First-principles data

Task: estimate the r2SCAN result for tetragonal Al$_{2}$Pt$_{2}$Ca (P4/nmm).
Answer: calculated bandgap 0.00 eV

Task: estimate the RPBE result for the (118) surface plane of tetragonal PbIn$_{6}$Pt$_{2}$Ce (I4/mmm).
Answer: work function 3.74 eV

Q: What does r2SCAN+rVV10 give for orthorhombic Rh$_{2}$Ca$_{2}$As (Fdd2)?
A: The net magnetization is 0.00 μ_B/atom.

Task: estimate the r2SCAN result for the (11$\bar{2}$0) surface plane of rhombohedral PtTi$_{3}$C (R$\bar{3}$c).
Answer: surface energy γ 2.50 J/m²

Task: estimate the r2SCAN result for betaII-MnLi$_{2}$SiO$_{4}$.
Answer: net magnetization 0.00 μ_B/atom

Task: estimate the r2SCAN result for cubic Pd$_{8}$Tm$_{3}$Sb$_{4}$ (Fm$\bar{3}$m).
Answer: B$_{0}$ 130 GPa

Q: What does HSE06 with spin-orbit coupling where it matters, over all directions give for MgAl2GeN4 (Pc)?
A: The average electron effective mass is 0.30 m₀.

Q: What does r2SCAN give for Ni4GaGe (Cmcm)?
A: The average volume per atom is 12.0 A^3/atom.